1. Co₂PdFe (P4/mmm, No. 123): EAM (force field) single-crystal elastic constant C44 87.25 GPa, νH 0.353, longitudinal sound velocity vl (polycrystalline) 5.030 km/s, polycrystalline transverse sound velocity 2.399 km/s, Debye temperature from elastic constants 347.3 K
2. NbTaAsP (Imm2, No. 44), ε_[100] = -1.5%, uniaxial: PBEsol (remark: doubtful: the k-mesh, or the interpolation on it, may be too coarse) D(E) averaged from about 0.2 eV below to about 0.2 eV above EF 0.166 states/eV per atom, average vF 3.413 10⁵ m/s